First-principles data

Formula  Symmetry  System  Functional  Remark  Result
BaFe2HfO6  No. 146  +2% biaxial strain in (10-10), no Poisson relaxation  SevenNet-l3i5 (machine-learned potential)  -  strain energy per atom 7.069 meV atom⁻¹; average in-plane stress (tensile positive) 3.941 GPa
ordered In0.5Ga0.5S  No. 187  -3.6% [0001] uniaxial strain  PBE+D3(BJ)  -  strain energy per atom 4.333 meV atom⁻¹; σ_uniaxial (tensile > 0) -1.614 GPa
ordered Hg0.5Cd0.5Se0.5Te0.5  No. 25  -4.5% biaxial strain in (010), no Poisson relaxation  Stillinger-Weber (force field)  -  strain energy per atom 45.28 meV atom⁻¹; average in-plane stress (tensile positive) -5.631 GPa
KNbO3  P4mm  -0.75% uniaxial strain along [110]  r²SCAN  -  strain energy per atom 0.594 meV atom⁻¹; σ_uniaxial (tensile > 0) -1.967 GPa
ordered InTe0.5Se0.25S0.25  No. 42  +2% biaxial strain in (010), no Poisson relaxation  PET-OMat-S (machine-learned potential)  -  strain energy per atom 4.220 meV atom⁻¹; average in-plane stress (tensile positive) 1.049 GPa
In2GaPAs2  No. 8  -1% isotropic strain within the (001) plane  r²SCAN+D4  -  strain energy per atom 1.869 meV atom⁻¹; average in-plane stress (tensile positive) -1.195 GPa
RuNiCuAl  P4mm  +1% uniaxial strain along [001]  SevenNet-0 (machine-learned potential)  doubtful: it relaxed to a cell whose proportions differ from the given one's by over 8%  strain energy per atom 0.214 meV atom⁻¹; σ_uniaxial (tensile > 0) 0.554 GPa
Hf2ZrTaO8  No. 25  -0.5% isotropic strain within the (001) plane  MACE-MPA-0 (machine-learned potential)  -  strain energy per atom 1.004 meV atom⁻¹; average in-plane stress (tensile positive) -2.882 GPa